{"formula": "aqueous-phase hydrolysis of the Sc-O linkage by water in the ScCl₂(H₂O)-OSc(OH)₂(H₂O) cluster representing Sc₂O₃", "case": "extra explicit H2O: 3, medium: pure water, reaction: hydrolysis", "xc": "ωB97M-V/C-PCM//B3LYP-D4", "remark": "this method missed its lab check; includes the metal's uptake of water; the metal may hold too few waters; forms with a further bridge, which can be much lower, were left out", "free energy of the pre-reaction complex with respect to the isolated reactants at 25 °C [kJ/mol]": -154.0, "relative Gibbs free energy of the Sc–O cleavage TS at 25 °C (separated reactants = 0) [kJ/mol]": -89.1, "Gibbs free energy of the product complex relative to the separated reactants at 25 °C [kJ/mol]": -112.5}
{"formula": "α-Al2O3", "sg": "R-3c", "case": "Si on Al's site next to Zn on Al's site, charge +1, spin 1/2, about C1 symmetry, nucleus: O with 3 Al at 1.86 to 1.95 Å and 1 Zn at 2.07 Å, with the most spin", "xc": "hybrid DFT (HSE06)", "net p-electron spin within the atom's projector augmented-wave sphere [electrons]": 0.176}
{"formula": "AlSb", "sg": "F-43m", "xc": "DFT (r2SCAN)", "unit cell dimension a [Å]": 6.176, "expt.": "a = 6.14 Å (cubic)"}
{"formula": "isolated Ti_ad on Cu(110) (biaxial tension, ε = 1.5%)", "xc": "transition-state theory on RPBE with r2SCAN+rVV10's prefactor", "remark": "not checked against measurements; the adatom is metastable, as it's lower once it enters or rearranges the surface; the prefactor is assumed, and may be tenfold off", "exchange frequency per pathway with a surface atom at 25 °C [s⁻¹]": 1.6e+09, "exchange frequency per pathway with a surface atom at 100 °C [s⁻¹]": 7e+09, "exchange frequency per pathway with a surface atom at 250 °C [s⁻¹]": 3.8e+10, "exchange frequency per pathway with a surface atom at 400 °C [s⁻¹]": 9.7e+10}
{"formula": "non-crystalline In–Ga–Zn oxide with [In]:[Ga]:[Zn] = 1:4:1", "case": "O atom (neighbours Ga at 1.85 Å (which has 4 O), Zn at 2.01 Å (4 O), In at 2.13 Å (6 O), Zn at 2.28 Å (4 O)), melt-quench model no. 1, without defects, 1 eV smearing, energy calibration from the experimental ZnO peak position", "xc": "LAK with a full core hole on r2SCAN geometries", "remark": "such values missed their lab check; a learned potential made the glass", "X-ray absorption onset E_onset at the O K edge (0.25 Mb criterion) [eV]": 532.22, "centroid energy of the O K-edge absorption spectrum between 528 and 548 eV [eV]": 538.63, "O K-edge NEXAFS peak position (1st of 2) [eV]": 533.7, "energy of the 2nd of 2 maxima in the oxygen K-edge X-ray absorption spectrum [eV]": 540.8}
{"formula": "the gas-phase dissociative ionization e⁻ + GeCl(NMe2)2 → GeCl(NMe2) + NMe2⁺ (rearranged) + 2 e⁻", "xc": "B2GP-PLYP-D3(BJ)//ωB97X-D3(BJ)", "remark": "not checked against measurements", "Eth (thermochemical, 0 K) [eV]": 6.68}
{"formula": "wurtzite aluminium nitride", "sg": "P6₃mc, hexagonal", "case": "pair made of a nitrogen vacancy and zirconium substituting for aluminum (V_N–Zr_Al), charge 0, spin 1, about Cs symmetry, nucleus: Al with 4 N at 1.87 to 1.90 Å, 5.31 Å from the atom with the most spin, mean of 2 alike", "xc": "DD-PBE0 on HSE06 geometries", "remark": "rough, as it's sensitive to the k-mesh; the isotropic part lacks core polarization", "a_iso(²⁷Al) [MHz]": 6.06, "²⁷Al anisotropic hyperfine constant b (A∥ = a + 2b) [MHz]": 0.88}
{"formula": "SrO (strontium monoxide)", "sg": "Fm-3m, cubic", "case": "cleavage along the (211) plane, for a stepped cleave in a cell measuring 7.30 by 8.94 Å", "xc": "PBEsol on rescaled r2SCAN geometries", "remark": "not checked against measurements; may depend on the slab's thickness", "ideal work of separation to form two relaxed surfaces in the most favorable configuration found with r2SCAN [J/m²]": 2.44}
{"formula": "hydroxylated (111) surface of bixbyite-type In₂O₃ with a bridging OH coverage of 3.4 nm⁻²", "case": "Hf atom (in Cl3Hf; bonded to 3 Cl, and to 3 O of the surface) of reacted HfCl4 (split into Cl3Hf (on In and O) and Cl (on In)), coverage 0.56 × 10¹⁴ cm⁻²", "xc": "r2SCAN on r2SCAN+rVV10 geometries", "remark": "other products may be lower", "net Bader charge of the hafnium atom in the ground state [e]": 2.51, "atoms-in-molecules (AIM) charge on Hf with the core vacancy present and its charge counted [e]": 2.56, "adsorbate's uptake of Bader electrons in response to core ionisation (overstates the charge transfer)": 0.49}
{"formula": "H₃O⁺-mediated Zn–Se bond hydrolysis in Zn(OH)(H₂O)₂–SeH (ZnSe cluster model) in aqueous solution", "case": "hydrolysis reaction, 3 additional explicit waters, etchant concentration 1 mol/L", "xc": "B3LYP-D4/C-PCM", "remark": "this method missed its lab check; the metal has fewer neighbors than in many solids, so may react far more easily than its film; the metal may hold too few waters; ωB97M-V's barriers on metals are below measured ones", "free energy rise between the two structures that determine the ωB97M-V barrier (25 °C) [kJ/mol]": 62.2}
{"formula": "polar orthorhombic (Pca21) Hf₀.₅Zr₀.₅O₂", "case": "biaxially strained (-3%) (011) film, single Hf₁₆Zr₁₆O₆₄ SQS, coherent polarization reversal by exchange of the polar and nonpolar spacer layers", "xc": "DFT (LDA)", "remark": "not checked against measurements", "polarization switching barrier [meV per formula unit]": 35.4, "Ps along c (ΔP/2) [μC/cm²]": 60.6}
{"formula": "(110) CuCl surface", "case": "reaction Cu* + PEt3(g) → Cu(PEt3)* at a top Cu atom (originally bonded to 3 Cl), 1.60 nm² slab cell", "xc": "RPBE//r2SCAN+rVV10", "remark": "not checked against measurements; the whole slab distorted, so it may not be the real surface", "energy change on ligand uptake [eV]": -0.51}
{"formula": "interstitial hydrogen near the Si₄O₅N₂/Si(001) heterointerface", "case": "1.3 Å into the Si from interface 1, bonded to 1 N at charge +1, bonded to 1 Si at charge -1, Fermi level at the VBM of Si, against H2 molecules", "xc": "DFT (r2SCAN)", "remark": "one site in one model; its rebonding leaves an atom further out short of a bond; not checked against measurements", "formation energy (q = 0) [eV]": 1.20}
{"formula": "single magnesium adatom on the clean (001) face of tetragonal W₂N isostructural with β-Mo₂N", "case": "unreacted with the surface", "xc": "r2SCAN+rVV10", "remark": "this method missed its lab check; the program warned about an electronic state; the slab's magnetism may be an artefact; the surface is metastable, as it has a lower form", "adatom adsorption energy vs. free atom, sign chosen so that positive means bound [eV]": 2.21}
{"formula": "Hf-site Ga near the a-HfO₂/a-InGaZn₄O₇ interface", "case": "6.0 Å from interface 2 in a-HfO₂, coordinated by 6 O", "xc": "hybrid DFT (HSE06)", "remark": "one site in one model", "total spin magnetization in charge state +1 [μB]": 0.00, "nearest-neighbour distance of the Ga atom (Ga–O), q = +1 [Å]": 1.837, "net atomic charge on the Ga atom from IAO population analysis, charge state +1 [e]": 1.03}
{"formula": "hydroxylated (111) surface of MgO with a bridging OH coverage of 13.1 nm⁻²", "case": "surface O atom (bonded to H, and to C of the adsorbate; donating an H bond to F; 2.4 Å above the adsorbate-free surface's top heavy atom) beside reacted CF2 (split into CHFO (with OH from the slab, with no bond to the surface) and F (on Mg)), coverage 1.09 × 10¹⁴ cm⁻²", "xc": "r2SCAN ΔSCF on r2SCAN+rVV10 geometries", "remark": "its lab check passed, but had no case like this; other products may be lower", "initial-state contribution to the O 1s core-level shift relative to the substrate peak [eV]": 4.58}